DFT results

1. bare Cu(111), reaction Co(iPr-amd)2 → C16H33CoN4* + H* (by C-H scission; Co(iPr-amd)2 = bis(N,N'-diisopropylacetamidinato)cobalt), 1.48 nm² cell, gas at 10 Pa: transition-state theory on optB88-vdW//r²SCAN+rVV10 (remark: r2SCAN+rVV10 missed its lab check on sticking probabilities; a lower, reacted state exists) log10(k_rev/s⁻¹) at 250 °C 6.9, log10 of the reaction probability at 250 °C -0.1